- ordered Ga<sub>1.5</sub>Al<sub>0.5</sub>NP(010) surface [Cm], 3.5 Å thick layer: r2SCAN+D3(BJ) electron affinity χ 3.15 eV
- Cd<sub>3</sub>SeTe<sub>2</sub>(11-20) surface [P3m1], 6.9 Å thick layer: HSE06@PBE electron affinity χ 3.80 eV